Simulation summary

PBE+D3 gives the (110) surface plane of zinc-blende CdS (F-43m) (10.4 Å film) (remark: doubtful: it includes the strain energy of another functional's geometry) an E_surf of 0.6 J m-2.
PET-OMat-S (machine-learned potential) predicts that the (11-20) surface plane of Nb2CN (P3m1) (4.9 Å film) has an E_surf of 1.3 J m-2.
DFT-PBEsol gives the (11-20) surface plane of AlB4As5 (R3m) (5.3 Å film) an E_surf of 1.2 J m-2.
SevenNet-l3i5 (machine-learned potential) predicts that the (11-20) surface plane of AgCo (R-3m) (8.0 Å film) has an E_surf of 1.2 J m-2.